Q: What does HSE06 hybrid DFT give for a Ta_Zr center in Zr2HfB6 in No. 191 (1 in every 12 substituted)?
A: The ΔE_sub is 0.96 eV.

Task: estimate the MACE-MPA-0 (machine-learned potential) result for In3AuCo2Ni4 in No. 6.
Answer: volume per atom 16.0 Å³/atom